Simulation summary

Compound & Space group & Method & Remark & Highest phonon wavenumber at q = 0 (without LO–TO splitting) [cm-1] \\
\hline
BaPbHf2O6 & P4/mmm & SevenNet-0 (machine-learned potential) & without LO-TO splitting & 730 \\